Task: estimate the r2SCAN meta-GGA result for a nitrogen dopant on an oxygen site in cubic rhenium trioxide (Pm-3m, #221) (substituted fraction x = 1/24).
Answer: lattice constant a 3.767 Å, mean distance from the doped site to its 2 nearest neighbours 1.838 Å and change in volume per atom 0.117 %

Q: What does DFT (PBE) give for Ti3Pt2NiGe3 (I-4m2, #119)?
A: The lattice constant a is 4.144 Å, the lattice constant c is 17.83 Å, the density is 8.786 g/cm³, the mean distance to the nearest neighbour is 2.529 Å and the shortest distance between two atoms is 2.488 Å.

Task: estimate the DFT (PBEsol) result for a chlorine dopant on a selenium site (site 1 of 2) in Cd3SeTe2 (P3m1, #156) (substituted fraction x = 1/6).
Answer: lattice constant a 4.526 Å, lattice constant c 21.98 Å, mean distance from the doped site to its 4 nearest neighbours 2.837 Å and change in volume per atom 1.020 %

Task: estimate the DFT (PBE) result for Sn2GeSi5 (Pm, #6).
Answer: lattice constant a 5.822 Å, lattice constant b 4.089 Å and lattice constant c 8.178 Å

Q: What does DFT (PBEsol) give for tetraindium tritelluride (R-3m, #166)?
A: The lattice constant a is 4.305 Å and the lattice constant c is 38.55 Å.

Q: What does r2SCAN meta-GGA give for an arsenic dopant on a phosphorus site (next to 2 Mo and 4 Ta) in Ta2WMoP4 (Cm, #8) (8.33% As doping)?
A: The lattice constant a is 8.669 Å, the lattice constant b is 3.284 Å, the lattice constant c is 8.647 Å, the mean distance from the doped site to its 6 nearest neighbours is 2.552 Å and the change in volume per atom is 0.881 %.

Task: estimate the DFT (PBEsol) result for a silicon dopant on a gallium site in GaAlAsBi (I212121, #24) (12.5% Si doping, +2% biaxial strain in the (001) plane ({001} in the parent tetragonal cell)).
Answer: lattice constant a 6.132 Å, lattice constant b 6.136 Å, lattice constant c 11.63 Å, mean distance from the doped site to its 4 nearest neighbours 2.579 Å and change in volume per atom -0.234 %

Task: estimate the DFT (PBE) result for an oxygen dopant on a nitrogen site (site 3 of 4) in Si2GeN4 (P21/m, #11) (substituted fraction x = 1/16).
Answer: lattice constant a 7.844 Å, lattice constant b 2.975 Å, lattice constant c 7.888 Å, mean distance from the doped site to its 3 nearest neighbours 1.889 Å and change in volume per atom 1.414 %